{"formula": "LiLa3Ti4O12", "sg": "Cm, no. 8", "xc": "r2SCAN+rVV10", "DOS within ~0.4 eV of E_F [states/eV per atom]": 0.316}
{"formula": "Cr3C2", "sg": "Cmcm", "xc": "r2SCAN", "DOS within ~0.4 eV of E_F [states/eV per atom]": 0.757}
{"formula": "FeCo7Ni4", "sg": "Cm, no. 8", "case": "Mn-on-Ni substitution (Mn(Ni)) (next to 3 Co, 2 Fe and 7 Ni), 1 out of 12", "xc": "r2SCAN", "DOS within ~0.4 eV of E_F [states/eV per atom]": 0.892, "spin polarization P close to the Fermi level [%]": -66.78, "net μ_spin per cell [Bohr magnetons]": 57.63, "largest local magnetic moment (spin contribution) [Bohr magnetons]": 3.435}
{"formula": "Hf3S4Te2", "sg": "P3m1, no. 156", "case": "Ta-on-Hf substitution (Ta(Hf)) (site 2 of 3), 1 out of 12", "xc": "rev-vdW-DF2", "DOS within ~0.4 eV of E_F [states/eV per atom]": 0.289}
{"formula": "IrGe2", "sg": "Fm-3m, no. 225", "xc": "GAM", "DOS within ~0.4 eV of E_F [states/eV per atom]": 0.434}
{"formula": "HfW2", "sg": "P63/mmc", "case": "Re substituting for W (6-fold site), 1 in 24", "xc": "r2SCAN", "DOS within ~0.4 eV of E_F [states/eV per atom]": 0.461}
{"formula": "Cu3Sn", "sg": "P63/mmc, no. 194", "case": "Y-on-Sn substitution (Y(Sn)), 1 out of 6", "xc": "HSE06", "DOS within ~0.4 eV of E_F [states/eV per atom]": 0.238}
{"formula": "Ga3B5N7As", "sg": "R3m, no. 160", "xc": "r2SCAN+D3(BJ)", "DOS within ~0.4 eV of E_F [states/eV per atom]": 0.060}
{"formula": "La4RuCu3", "sg": "Pmm2, no. 25", "xc": "HSE06", "DOS within ~0.4 eV of E_F [states/eV per atom]": 0.643}
{"formula": "Ti6C3N2", "sg": "C2/m, no. 12", "xc": "r2SCAN", "DOS within ~0.4 eV of E_F [states/eV per atom]": 0.348}
{"formula": "Ba2Zn3TlSn4", "sg": "P-4m2, no. 115", "xc": "r2SCAN+SOC", "remark": "doubtful", "DOS within ~0.4 eV of E_F [states/eV per atom]": 0.245}
{"formula": "Pd5In2Ge", "sg": "Pbam, no. 55", "xc": "r2SCAN+SOC", "DOS within ~0.4 eV of E_F [states/eV per atom]": 0.344}